Task: estimate the HSE06 result for zinc phosphorus triselenide (Zn2P2Se6) in C2/m.
Answer: computed minimum vertical gap between the valence and conduction bands 2.40 eV

Q: What does PBE give for Al4YB in P6/mmm?
A: The volume is 16.6 Å³/atom.